DFT results

According to r2SCAN meta-GGA, CuZn2AlS4 (I-42m) has a density ρ of 3.83 g/cm^3, an energy above the lowest-energy combination of other phases of 1 meV/atom and a cohesive energy (E_coh) of 3.76 eV/atom.

According to r2SCAN meta-GGA, CuGaGeSiAs4 (I-4) has a volume of 22 Å^3/atom.